Calculated properties

At the r²SCAN level, GaCsTe₂ [#5] shows a calculated density of 3.953 g/cm3, a mean nearest-neighbor separation of 2.930 Å, a unit-cell parameter a of 14.00 Å, a lattice parameter b of 8.050 Å, a c-axis length of 6.885 Å and a conventional-cell β of 97.56 deg.
According to LDA, VSe₂ [#136] has a V/N of 19.7 Å³ per atom.
According to AM05, ScHfAuZn [P4mm] (remark: doubtful) has an average DOS within approximately ±0.2 eV of the Fermi level of 0.849 states/eV per atom and a Fermi velocity averaged over the Fermi surface of 2.746 10⁵ m/s.
According to r²SCAN, InCuSb [#129] has a formation enthalpy of 0.05 eV/atom.
According to r²SCAN, YLaO₂Te [#107] has a calculated min. direct gap of 2.725 eV.
At the r²SCAN level, ZnRhIrTa [#119] (uniaxial strain ∥ [001]: +1.5%) shows a lowest q = 0 optical phonon frequency ν_opt (minus sign if imaginary) of 130.5 cm-1.
At the LDA level, TaLiN₂ [#122] (remark: doubtful: it includes the strain energy of another functional's geometry) shows a formation enthalpy of -1.20 eV/atom.
According to r²SCAN, TiLi₂F₆ [#162] has a mean clamped-ion dielectric constant of 2.461, a static refractive index n(0) averaged over directions of 1.569 and an optical birefringence (extraordinary minus ordinary) of 0.014.
At the r²SCAN level, Sc4BiTe4 [C2/m] shows a mean bond length between the Bi site and its 6 nearest neighbours of 2.970 Å.
According to r²SCAN, La2ZnAl3 [R-3m] has an average DOS within approximately ±0.2 eV of the Fermi level of 0.469 states/eV per atom.
According to PBEsol, rhombohedral perovskite AlBiO₃ has a V/N of 11.0 Å³ per atom.
At the LDA level, Mo₂SSeTe₂ [#160] ((0001) in-plane biaxial strain of -1.2%) shows a strain-induced change in total energy of 4.040 meV per atom and a mean in-plane stress (negative in compression) of -2.601 GPa.